First-principles data

compound	space group	case	functional	hole mass by G0W0, in the lightest direction [mₑ]	hole mass by G0W0, in the heaviest direction [mₑ]	assured density-of-states mass of the holes by G0W0 [mₑ]	complexity factor of the holes by G0W0	assured complexity factor of the holes by G0W0
SrHfN₂	P4/nmm, tetragonal	start: r²SCAN, carriers: holes	G₀W₀@r2SCAN	0.45	8.34	0.89	1.6	1.6